formula, symmetry, functional, cohesive energy by AFQMC [eV per atom], share of the cohesive energy that comes from correlation [%], measured
KNa2Sb, Fm-3m, AFQMC on cohesion (with the RPA's size correction), 2.03, 50, -
Li3N (trilithium nitride), "P6/mmm, no. 191", AFQMC on cohesion (with the RPA's size correction), 2.88, 48, -
PbFCl-type calcium hydride chloride, "P4/nmm, no. 129", AFQMC on cohesion (with the RPA's size correction), 3.59, 24, -
Na3As, P63/mmc, AFQMC on cohesion (with the RPA's size correction), 2.07, 48, -
BaCdH4, P21/m, AFQMC on cohesion (with the RPA's size correction), 2.33, 31, -
γ-copper monobromide, -, AFQMC on cohesion (with the RPA's size correction), 2.99, 42, cohesive energy = 132.8 kcal/mol
Pb2TeO6, P312, AFQMC on cohesion (with the RPA's size correction), 4.00, 62, -
CsRbO, F-43m, AFQMC on cohesion (with the RPA's size correction), 2.51, 68, -
RbK2As, Fm-3m, AFQMC on cohesion (with the RPA's size correction), 1.76, 62, -
Ba2AsO, I4/m, AFQMC on cohesion (with the RPA's size correction), 4.37, 43, -
trigonal potassium lithium sulphate, -, AFQMC on cohesion (with the RPA's size correction), 4.42, 41, -
paratellurite (tellurium(IV) oxide), -, AFQMC on cohesion (with the RPA's size correction), 3.66, 68, cohesive energy = 3.57 eV per atom (heats of formation)
β-strontium carbodiimide, "R-3m, no. 166", AFQMC on cohesion (with the RPA's size correction), 5.64, 37, -
anti-Ruddlesden-Popper Ba4Sb2O, I4/mmm, AFQMC on cohesion (with the RPA's size correction), 4.00, 40, -
TeSeO4, P21, AFQMC on cohesion (with the RPA's size correction), 3.53, 71, -
Cu3TlSe2, "P-3m1, no. 164", AFQMC on cohesion (with the RPA's size correction), 3.28, 55, -
SrSnN2, R-3m, AFQMC on cohesion (with the RPA's size correction), 4.12, 60, -
Mg2NCl, R-3m, AFQMC on cohesion (with the RPA's size correction), 3.75, 38, -
CdAs2O6 (cadmium metaarsenate), "P-31m, no. 162", AFQMC on cohesion (with the RPA's size correction), 4.11, 56, -
SrZn2N2, P-3m1, AFQMC on cohesion (with the RPA's size correction), 3.26, 59, -
rock-salt SrS, Fm-3m, AFQMC on cohesion (with the RPA's size correction), 4.84, 27, "cohesive energy = 910 kJ/mol, or 4.72 eV per atom (heats of formation)"